Computed values

We ran derived from HSE06 and from an estimate of the branch point (r2SCAN+rVV10) on zinc-blende InP [F-43m] and found that its shifted CNL position E_CNL − E_V is 0.717 eV.

When CdBeS2 [Pna21] is calculated with derived from HSE06 and from an estimate of the branch point (r2SCAN), the shifted CNL position E_CNL − E_V is 1.933 eV.

We ran derived from HSE06 and from an estimate of the branch point (r2SCAN) on BeCdSn2P4 [I-4] and found that its shifted CNL position E_CNL − E_V is 0.417 eV.

When TlInS2 [R-3m, no. 166] is calculated with derived from HSE06 and from an estimate of the branch point (r2SCAN), the shifted CNL position E_CNL − E_V is 0.492 eV.

We ran derived from HSE06 and from an estimate of the branch point (r2SCAN+rVV10) on chalcopyrite ZnSiAs2 [I-42d, no. 122] and found that its shifted CNL position E_CNL − E_V is 0.334 eV.

We ran derived from HSE06 and from an estimate of the branch point (r2SCAN) on SrS3 [Pc, no. 7] and found that its shifted CNL position E_CNL − E_V is 0.557 eV.

We ran derived from HSE06 and from an estimate of the branch point (r2SCAN) on Ba2Zn3As2O2 [I4/mmm, no. 139] and found that its shifted CNL position E_CNL − E_V is 0.572 eV.